First-principles data

amorphous SiO₂ film surface with an areal OH density of 4.1/nm², reaction MoOF4 → MoOF3* + F* at a full inhibitor layer of acetic acid (bound by AcOH + OH* → C2H3O2* + H2O; 3.4 per nm²), 1.45 nm² cell, gas at 10 Pa
functional: transition-state theory on r2SCAN+rVV10
remark: not checked against measurements; one patch of a glass that a learned potential made; the product can fall back, so it assumes a further step that takes 1 s; the slab has a lower form; with estimated vibrations
log10 of the net turnover frequency in s⁻¹ at 250 °C, neglecting competing reactions: -17.4
log10 of the net turnover frequency in s⁻¹ at 400 °C, neglecting competing reactions: -16.7
log10 of the net turnover frequency in s⁻¹ at 550 °C, neglecting competing reactions: -16.2

a-Si₃N₄ surface bearing 4.3 NH₂ groups and 4.3 NH groups per nm², reaction Ru(PhEt)(Et-chd) → Ru(PhEt)* + Et-chd (Ru(PhEt)(Et-chd) = (1-ethyl-1,4-cyclohexadiene)(ethylbenzene)ruthenium), 1.16 nm² cell, gas at 10 Pa
functional: transition-state theory on optB88-vdW//r2SCAN+rVV10
remark: r2SCAN+rVV10 missed its lab check on sticking probabilities; a lower path may exist; an approximate top, which may be no true saddle; crowded by its periodic images; its edge-sharing tetrahedra may be unusually reactive; one patch of a glass that a learned potential made; the slab has a lower form
log10 of the net turnover frequency in s⁻¹ at 150 °C, neglecting competing reactions: -14.1
log10 of the net turnover frequency in s⁻¹ at 250 °C, neglecting competing reactions: -10.4
log10 of the net turnover frequency in s⁻¹ at 350 °C, neglecting competing reactions: -8.0
log10 of the net turnover frequency in s⁻¹ at 450 °C, neglecting competing reactions: -6.5